β-Si₃N₄(0001) slab terminated by 6.0 OH and 6.0 NH per square nanometer of surface, surface Si atom (bonded to O and 3 N; 1.3 Å below the surface's top heavy atom; one of 9 alike) | HSE06 ΔSCF on r²SCAN+rVV10 geometries (remark: its lab check passed, but had no case like this; the surface is metastable, as it has a lower form) | silicon 2p3/2 ionisation energy referred to the vacuum level and calibrated against one measured line: 107.36 eV | Si 2p3/2 relative binding energy (substrate line set to zero): 0.22 eV
bare Si(100) in the p(2×2) buckled-dimer reconstruction, surface Si atom (bonded to 3 Si, and to S of the adsorbate; 0.5 Å below the adsorbate-free surface's top heavy atom) beside intact adsorbed MeSH, surface concentration Γ = 0.85 nm⁻² | r²SCAN ΔSCF on r²SCAN+rVV10 geometries (remark: its lab check passed, but had no case like this; at best metastable, as a reacted form is lower) | EB(Si 2p3/2) (adsorbate-free surface E_vac = 0, calibrated to one experimental line): 104.87 eV | Si 2p3/2 relative binding energy (substrate line set to zero): 0.63 eV | initial-state term of ΔEB(Si 2p3/2) relative to the substrate line: 0.55 eV | final-state term of ΔEB(Si 2p3/2) relative to the substrate peak: 0.08 eV
clean CoSi₂(111) with the surface stacking sequence Si/Co/Si, surface Si atom (bonded to 3 Co and Si, and to N of the adsorbate; 0.1 Å above the adsorbate-free surface's top heavy atom; one of 2 alike) beside intact adsorbed ZrCp(NMe2)3, surface concentration Γ = 0.91 nm⁻² | PBEsol ΔSCF on r²SCAN+rVV10 geometries (remark: its lab check passed, but had no case like this) | Si 2p3/2 core-electron binding energy (CEBE) from EF on a scale anchored to one measured line: 99.55 eV | Si 2p3/2 relative binding energy (substrate line set to zero): -0.03 eV
SiO₂ (amorphous, Si-CH₃ coverage 4.1 nm⁻²), surface Si atom (bonded to 3 O, and to O of the adsorbate; 1.5 Å below the adsorbate-free surface's top heavy atom) beside reacted O3 (split into CH3O (with CH3 from the slab, with no bond to the surface) and O2 (on C and Si)), surface concentration Γ = 0.69 nm⁻² | PBEsol ΔSCF on r²SCAN+rVV10 geometries (remark: its lab check passed, but had no case like this; one small patch, and a learned potential made the glass; other products may be lower) | EB(Si 2p3/2) (adsorbate-free surface E_vac = 0, calibrated to one experimental line): 107.70 eV | Si 2p3/2 relative binding energy (substrate line set to zero): -0.13 eV